HfRu5Al4 (P4/mmm) by DFT (r2SCAN) → density of electronic states at ε$_F$ 0.70 per eV per atom
CsNp$_2$Se$_6$ (C2/m) by r2SCAN+rVV10 → formation energy per atom -1.40 eV/atom
Nb4SiSe8 (R3m) by DFT (r2SCAN) → Nb 4d orbital occupancy per atom 4.1, occupied Nb 4d band center relative to the valence band maximum -2.51 eV, Si 3p orbital occupancy per atom 2.2, Se 4p orbital occupancy per atom 4.4, occupied Se 4p band center relative to the valence band maximum -3.49 eV
Cu$_2$SnCl$_6$ (R-3) by DFT (r2SCAN) → band gap E$_g$ neglecting spin-orbit coupling (r2SCAN) 0.91 eV
Y$_2$Ir$_2$ZnAl (Ibam) by DFT (r2SCAN) → mean atomic volume 19.3 Å³ per atom
ordered Hf$_{1.5}$Zr$_{0.5}$Co (Pmc2$_1$) by DFT (r2SCAN) → density of electronic states at ε$_F$ 0.76 per eV per atom
YVO$_2$(SeO$_3$)$_2$ (Aem2) by DFT (r2SCAN) → electric field gradient (EFG) V$_{zz}$ at yttrium nuclei -1.86 ×10²¹ V/m², Y quadrupolar asymmetry parameter η$_Q$ 0.33, electric field gradient (EFG) V$_{zz}$ at vanadium nuclei -4.54 ×10²¹ V/m², V quadrupolar asymmetry parameter η$_Q$ 0.77, magnitude of C$_Q$(V) 5.71 MHz, highest nuclear quadrupole resonance frequency of vanadium 1.15 MHz
C$_4$H$_8$Cl$_3$MnN (Cmc2$_1$) by r2SCAN+rVV10 → d$_{NN}$(N–H) 1.03 Å, d$_{NN}$(H–C) 1.08 Å, d$_{NN}$(H–Cl) 2.35 Å, d$_{NN}$(Mn–Cl) 2.51 Å